Calculated properties

1. 5-coordinate surface site on α-AlF₃(011̄2), reaction Al(dmae)3* → Al vacancy + Al(dmae)3(g) (dmae = 2-dimethylaminoethoxide) at a top Al atom (originally bonded to 5 F), 1.92 nm² cell: r2SCAN+rVV10 (remark: not checked against measurements; a state may be metastable; crowded by its periodic images) desorption energy of the volatile etch product 6.73 eV